HSE run on BaSrOSe [P4/mmm], at 4 GPa finished: calculated band gap = 2.79 eV
GGA-PBE run on GaAlBAs3 [P3m1, trigonal], (0001) in-plane biaxial strain of +1.6%, no out-of-plane cell relaxation finished: lowest zone-center optical phonon frequency (negative if imaginary) = 61.71 cm⁻¹
SCAN run on alpha-Sr2VO4, under biaxial strain of -1.5% in the (110) plane finished: density of states within about 0.2 eV of the Fermi energy = 0.292 states/eV per atom, spin polarisation in the vicinity of the Fermi level = 95.87 %, maximum local spin moment = 0.980 μ_B
GGA-PBEsol run on WTi3Si4 [Pmm2, orthorhombic], at 8 GPa finished: average volume per atom = 13.8 Å³ per atom